Computed values

Calculations on ordered InP₀.₅As₀.₅ [P3m1] with GFN1-xTB (tight binding) yield a mean atomic volume of 27 Å^3/atom.